First-principles data

formula; space group; system; functional; remark; result
Ta4Nb2C3; P3m1; -; r2SCAN; -; bulk modulus 260 GPa
CrGa; Pm-3m; +1.6% axial strain in the [111] direction; PBEsol; -; "lattice constant a 3.025 Å; density 7.305 g/cm³; mean distance to the nearest neighbour 2.608 Å; shortest distance from Cr to its first shell of neighbours 2.608 Å; longest distance from Cr to its first shell of neighbours 2.654 Å; mean transverse strain -0.392 %"
In3Al2PSb4; C2; (001) plane strained biaxially by +3%, remaining dimensions unchanged; r2SCAN; doubtful: two programs disagree under PBEsol; energy relative to the unstrained cell 19.96 meV/atom
Rh5Co; P-3m1; -; HSE06; -; net moment 0.58 μB/atom
ZrNi2Ge; P6_3/mmc; -; r2SCAN; -; volume 14.2 Å³/atom
SrAu4Bi4; I4/m; -; PBEsol+D3(BJ); -; density of states within about 0.2 eV of the Fermi level 0.318 states/eV per atom
BaMgTe2; P4/mmm; -; r2SCAN; -; bulk modulus 35 GPa
Y2NiAl4Ge2; I4/mmm; -; r2SCAN; doubtful; density of states within about 0.2 eV of the Fermi level 0.336 states/eV per atom
FrK2Cu3Sb2; R-3m; -; PET-MAD-S 1.6 (machine-learned potential); -; lowest optical phonon at the zone centre (negative if imaginary) -42.79 cm⁻¹
W2MoSe6; P-6m2; biaxial ε∥ = -0.75%, (0001) plane; r²SCAN+D3(BJ); -; mean electron mass 0.57 m_e
Zr2VAl3; R-3m; ferromagnetic (0001) sheets with alternating magnetization; HSE06; -; calculated band gap 0.00 eV
InGa3Al4As8; C2; at 4.5 GPa; r2SCAN; -; mean electron mass 0.19 m_e
Ca2Fe2Cu; Immm; -; HSE06; "not the ground state; doubtful: it relaxed to a cell whose proportions differ from the given one's by over 8%"; volume 22.8 Å³/atom
BaSr2CdSb2O; I4mm; -; SCAN; -; density of states within about 0.2 eV of the Fermi level 0.166 states/eV per atom
SrNiSO6; P312; +0.5% biaxial strain in the (0001) plane; PBEsol; -; volume 11.5 Å³/atom
Pb2ZnSnTe4; P2/m; -; r2SCAN; -; energy of formation -0.34 eV/atom
BeMnO2; I-42d; -; PBEsol+DMFT; not the ground state; "largest lasting moment of a d shell in the paramagnet 4.813 μB; largest instantaneous moment of a d shell 4.832 μB"
Cu5Zn2Al; I4/mmm; -; HSE06; -; volume 12.7 Å³/atom
CrRh2Ni9; P4/mmm; -; PBEsol; -; bulk modulus 237 GPa
Co6BSnPb; F-43m; -; mTASK; -; "density of states within about 0.4 eV of the Fermi level 0.561 states/eV per atom; spin polarisation near the Fermi level -57.67 %; largest spin moment on one atom 1.642 μB"
RuN2; Pnnm; -; MACE-MPA-0 (machine-learned potential); -; volume 9.4 Å³/atom
ZrMoSi; Pnma; biaxial ε∥ = +1%, (100) plane; PBEsol; -; volume 16.7 Å³/atom
TaAs; Pnma; -; PBEsol; -; "reflectance at 589 nm 44.35 %; refractive index at 589 nm 3.514; refractive index at 193 nm 2.306; extinction coefficient at 193 nm 2.542"
RbLiH2Br2Cl2; C2; -1.2% uniaxial strain along [010]; r2SCAN; -; volume 25.3 Å³/atom